DFT results

| compound | space group | method | result |
|---|---|---|---|
| Sc3Sn | Pm-3m | r²SCAN | slope of ln(magnetic moment) vs. ln(volume) 0.30; K 69.7 GPa |
| Li4CuTeO6 | C2 | r2SCAN+U | ΔHf -1.79 eV/atom |
| Tl2BeSnSe4 | I-4 | r2SCAN+rVV10 shifted to the HSE06 gap | refractive index n (λ → ∞) 2.88; high-frequency dielectric constant 8.28; RI at 589 nm 3.34; Δn (long-wavelength limit) 0.359; 589 nm birefringence 0.500; optical absorption edge at 1 μm⁻¹ (direct transitions only) 2.50 eV |
| Cu3Se8 | R-3 | r²SCAN | L* (CIELAB colour) 58; redness (a*) -3; b* -15; C*ab 15 |
| Ba2Ga3Si | Fmmm | r²SCAN | electron occupation of the 3p subshell per silicon atom 3.3; occupied Si 3p band centre relative to EF -2.41 eV |
| PtAu2Bi6 | P-31m | r2SCAN+rVV10 | ΔHf -0.03 eV/atom |
| vanadyl molybdate (VMoO5) | Cm | r2SCAN+U | magnitude of the Mo quadrupole coupling constant 5.26 MHz; frequency of the uppermost Mo NQR line 1.42 MHz |
| RbSrBiCl6 | P-31c | r2SCAN+rVV10 | mean atoms-in-molecules (AIM) basin volume for Rb 29.1 Å3; mean atoms-in-molecules (AIM) basin volume for Sr 19.1 Å3; mean atoms-in-molecules (AIM) basin volume for Bi 20.3 Å3; mean atoms-in-molecules (AIM) basin volume for Cl 37.8 Å3 |
| SrYAuSe3 | Cmcm | r2SCAN+rVV10 | Pugh ratio (K/G) 2.94; vl 3.44 km s⁻¹; transverse sound velocity 1.66 km s⁻¹; Debye velocity 1.87 km s⁻¹; θD 190 K; κL,min 0.44 W/(m K) |
| ordered Fe3Ga0.2Al0.8 | P4/mmm | r²SCAN | mean Bader effective charge QB of Fe -0.36 e; mean Bader effective charge QB of Ga -0.10 e; mean Bader effective charge QB of Al 1.39 e |
| Ba2Mg2SnSi | P4mm | r²SCAN | magnesium electric field gradient (Vzz) 0.20 ×10²¹ V/m²; electric field gradient asymmetry η at the magnesium nucleus 0.30; magnitude of the Mg quadrupole coupling constant 0.968 MHz; frequency of the uppermost Mg NQR line 0.285 MHz; tin electric field gradient (Vzz) 4.76 ×10²¹ V/m²; electric field gradient asymmetry η at the tin nucleus 0.00 |
| La2Rh4InSb3 | P-4m2 | r²SCAN | mean atoms-in-molecules (AIM) basin volume for La 22.4 Å3; mean atoms-in-molecules (AIM) basin volume for Rh 21.4 Å3; mean atoms-in-molecules (AIM) basin volume for In 18.8 Å3; mean atoms-in-molecules (AIM) basin volume for Sb 22.6 Å3 |
| Ce(IO3)2F2 | Pna21 | r²SCAN | effective hole mass parallel to a 2.4 m0; hole effective mass along c 7.8 m0; hole effective mass along the b axis 21 m0 |
| BaNbF6 | C2/m | r²SCAN | mean Nb spin moment together with the spin it induces in its surroundings 1 μB |
| CaCo2SiP | I4mm | r²SCAN | wavelength of the reflectance dip 460 nm; reflectance at the dip minimum 36 % |
| NaLa5S8 | I-4 | r²SCAN | electron DOS mass mde 0.81 m0; Nc at 300 K 1.8e+19 per cm³; spacing of the two lowest CBs 0.19 eV; effective mass of holes 1.4 m0; hole DOS mass mdh 4.9 m0; 300 K effective density of valence-band states NV 2.7e+20 per cm³ |
| SmNi2As2 | I4/mmm | r²SCAN | resistivity–mean free path product along the worst axis 17.4 ×10⁻¹⁶ Ω m² |
| BaTa(PO4)2 | C2/m | r2SCAN shifted to the HSE06 gap | refractive index n (λ → ∞) 1.72; high-frequency dielectric constant 2.96; RI at 589 nm 1.76; Δn (long-wavelength limit) 0.039; 589 nm birefringence 0.076; optical absorption edge at 1 μm⁻¹ (direct transitions only) 3.11 eV |
| ordered ZrNiCuGa0.5Al0.5 | P-4m2 | r²SCAN | resistivity–mean free path product along the worst axis 18.4 ×10⁻¹⁶ Ω m² |
| BaPdSi4 | C2/m | r²SCAN | barium electric field gradient (Vzz) 5.19 ×10²¹ V/m²; electric field gradient asymmetry η at the barium nucleus 0.63; magnitude of the Ba quadrupole coupling constant 29.6 MHz; frequency of the uppermost Ba NQR line 15.8 MHz; palladium electric field gradient (Vzz) 2.79 ×10²¹ V/m²; electric field gradient asymmetry η at the palladium nucleus 0.75 |
| Dy3Zn11 | Immm | r²SCAN | electron occupation of the 5d subshell per dysprosium atom 3.0; occupied Dy 5d band centre relative to EF -2.18 eV; electron occupation of the 3d subshell per zinc atom 10; occupied Zn 3d band centre relative to EF -7.51 eV |
| Tm2S3 | P21/m | r²SCAN | Tm–S nearest-neighbor distance 2.62 angstrom |
| Pt7InGe2 | I4/mmm | r²SCAN | calculated Eg (with SOC) 0.00 eV |
| Y2Co2Ru | C2/c | r²SCAN | elastic stiffness C11 134 GPa; elastic stiffness C12 77.3 GPa; elastic stiffness C13 94.6 GPa; elastic stiffness C22 130 GPa; elastic stiffness C23 70.9 GPa; elastic stiffness C33 157 GPa |